DFT (r2SCAN) gives AgRhAl₄Cu₄ (P4/m, tetragonal) (remark: doubtful: it includes the strain energy of another functional's geometry) an alloy formation enthalpy from the P4/m parent compounds RhAl₂Cu₂ and AgAl₂Cu₂ of -100.7 meV/atom.